Computed values

crystal, functional, result
cubic CuBr(100) on top of kesterite-type Cu₂ZnSnS₄(100), r2SCAN+rVV10, shortest interfacial contact distance 2.18 Å
Pm-3m LaPb3(111) on P3121 BaZnO2(10-10), r2SCAN+rVV10, shortest interfacial contact distance 2.09 Å; interface dipole Δ 1.14 eV
rhombohedral HgIn(10-14) on top of orthorhombic AlGaN₂(010) [wurtzite (10-10)], r2SCAN+rVV10, shortest interfacial contact distance 2.22 Å; interface dipole Δ -0.315 eV
hexagonal La(0001) on top of scheelite-type CaWO₄(112), r2SCAN+rVV10, shortest interfacial contact distance 2.37 Å; interface dipole Δ -0.315 eV
"TiO₂(101) (I4₁/amd) on top of SiO₂(100) (I-42d), coincidence cell 2", r2SCAN+rVV10, shortest interfacial contact distance 1.64 Å
"cubic YH₂(110) on top of cubic Ge(100), coincidence cell 2", r2SCAN+rVV10, shortest interfacial contact distance 2.77 Å; interface dipole Δ -2.75 eV
"face-centered cubic Au(100) on top of cubic BAs(100), coincidence cell 4", r2SCAN+rVV10, shortest interfacial contact distance 2.19 Å
Im-3m Fe(100) on Pnma LaYO3(100), r2SCAN+rVV10, shortest interfacial contact distance 1.93 Å; interface dipole Δ 1.44 eV
P63/mmc Be(0001) on Fm-3m MgO(100), r2SCAN+rVV10, shortest interfacial contact distance 1.57 Å; interface dipole Δ 1.48 eV
hexagonal LaGa₂(10-12) on top of B1 LiH(100), r2SCAN+rVV10, shortest interfacial contact distance 2.60 Å; interface dipole Δ 0.506 eV
"cubic SrMg(100) on top of cubic SrS(100), coincidence cell 2", r2SCAN+rVV10, shortest interfacial contact distance 2.52 Å; interface dipole Δ 1.41 eV
"Pm-3m SrTiO3(100) on R-3c LaAlO3(01-12), fit 3", r2SCAN+rVV10, shortest interfacial contact distance 1.78 Å